Calculated properties

With HSE06 on r²SCAN geometries, we obtain for an H atom (neighbours Zn at 1.59 Å (which has 3 O); nearest O at 2.62 and 2.79 Å; H at 1.83 Å) at two interstitial H from a split H2 (charge 0; as one H on metal and a hydroxyl; the metals nearest to either H are Zn at 1.6 Å, Ga at 2.4 Å, Zn at 2.5 Å, Ga at 2.6 Å and Zn at 2.7 Å) in underdense amorphous InGaZnO₄ of density 5.53 g/cm³ (remark: such values missed their lab check, which had only other elements; a learned potential made the glass) a ²H quadrupole coupling constant C_Q of 0.061 MHz and an asymmetry η_Q of the quadrupole coupling tensor of 0.14.

Calculations on an H atom (of a hydroxyl; nearest O at 0.991 and 1.66 Å; its O has Zn at 1.98 Å (which has 3 O), In at 2.30 Å (6 O), Zn at 2.40 Å (5 O)) at interstitial H (charge -1; as a hydroxyl; nearest metals Zn at 2.3 Å, In at 2.5 Å, Zn at 2.5 Å, Zn at 2.7 Å and In at 3.0 Å) in In-Zn-O in the amorphous phase (In:Zn at. ratio 1:1) with LAK on r²SCAN geometries (remark: such values missed their lab check, which had only other elements; a learned potential made the glass; it may ionize in a larger cell; metals trap two of the electrons, and in HSE06 such forms are almost never as stable as charge +1; includes a lasting rearrangement of the glass) yield a ²H quadrupole coupling constant C_Q of 0.208 MHz and an asymmetry η_Q of the quadrupole coupling tensor of 0.13.